Computed values

At the r2SCAN level, rhombohedral MgZn2AlN3 in R3m shows a D_calc of 4.66 g/cm3, a formation energy ΔE_cp relative to the most competing phases of 54 meV/atom and an atomization energy per atom of 3.90 eV atom⁻¹.
According to r2SCAN, Zr4W3Mo5 in P-6m2 has a D_calc of 10.51 g/cm3, an atomization energy per atom of 6.34 eV atom⁻¹ and a density of states at the Fermi level of 0.477 per eV per atom.
At the r2SCAN+rVV10 level, tetragonal ZnP2 in P41212 shows a D_calc of 3.62 g/cm3, a formation energy ΔE_cp relative to the most competing phases of -108 meV/atom and an atomization energy per atom of 3.24 eV atom⁻¹. In experiments on it, the density is 3.51 g/cm³ (tetragonal).
According to r2SCAN+rVV10, Sc5GeTa18S36 in P312 has a D_calc of 6.99 g/cm3, a formation energy ΔE_cp relative to the most competing phases of 7 meV/atom, an atomization energy per atom of 6.25 eV atom⁻¹ and a density of states at the Fermi level of 0.07 per eV per atom.
At the r2SCAN+D4 level, triclinic Hg2OCl2 in P-1 shows a D_calc of 6.95 g/cm3.
At the r2SCAN level, cubic Laves phase ZrW2 shows a D_calc of 13.72 g/cm3, an atomization energy per atom of 7.34 eV atom⁻¹ and a density of states at the Fermi level of 0.388 per eV per atom. Experimentally, it has a density of 14.31 g/cm³ (Cu2Mg type).
At the r2SCAN+U level, NiMoO(PO4)2 in Pnma shows a D_calc of 3.53 g/cm3 and a formation energy ΔE_cp relative to the most competing phases of 66 meV/atom.
According to r2SCAN, trigonal Ba3Sr4Ge13 in P3 has a D_calc of 5.23 g/cm3, a formation energy ΔE_cp relative to the most competing phases of 53 meV/atom, an atomization energy per atom of 3.75 eV atom⁻¹ and a density of states at the Fermi level of 0.32 per eV per atom.
At the r2SCAN+rVV10 level, BaHg6In14Se14 in P-6 shows a D_calc of 6.38 g/cm3, a formation energy ΔE_cp relative to the most competing phases of 101 meV/atom, an atomization energy per atom of 2.86 eV atom⁻¹ and a density of states at the Fermi level of 0.35 per eV per atom.
According to r2SCAN, Cu2Te in C2/m has a D_calc of 7.14 g/cm3, a formation energy ΔE_cp relative to the most competing phases of 12 meV/atom, an atomization energy per atom of 3.42 eV atom⁻¹ and a density of states at the Fermi level of 0.23 per eV per atom. As measured, Cu2Te (hexagonal, P6/mmm) has a density of 7.27 g/cm³. As measured, Cu2Te (phase not stated) has a cohesive energy of 3.18 eV per atom (heats of formation).
According to r2SCAN, cubic Sr27O26Te in Fm-3m has a D_calc of 5.00 g/cm3, a formation energy ΔE_cp relative to the most competing phases of 77 meV/atom and an atomization energy per atom of 5.17 eV atom⁻¹.
At the r2SCANh level, triclinic Y16AgGa15O48 in P-1 shows a D_calc of 6.31 g/cm3 and a formation energy ΔE_cp relative to the most competing phases of 46 meV/atom.
At the r2SCAN level, triclinic Mo4Sb2O17 in P-1 shows a D_calc of 5.26 g/cm3, a formation energy ΔE_cp relative to the most competing phases of 24 meV/atom and an atomization energy per atom of 5.15 eV atom⁻¹.
At the r2SCAN level, orthorhombic CsCo20As6 in Cmmm shows a D_calc of 8.12 g/cm3, a formation energy ΔE_cp relative to the most competing phases of 88 meV/atom, an atomization energy per atom of 4.21 eV atom⁻¹ and a density of states at the Fermi level of 0.55 per eV per atom.
According to r2SCAN+rVV10, trigonal CsSc3Te4 in P-3m1 has a D_calc of 5.30 g/cm3, a formation energy ΔE_cp relative to the most competing phases of 6 meV/atom, an atomization energy per atom of 4.35 eV atom⁻¹ and a density of states at the Fermi level of 0.36 per eV per atom.
According to r2SCAN, orthorhombic Co3Ni in Pmma has a D_calc of 9.21 g/cm3, a formation energy ΔE_cp relative to the most competing phases of 22 meV/atom, an atomization energy per atom of 4.71 eV atom⁻¹ and a density of states at the Fermi level of 0.70 per eV per atom.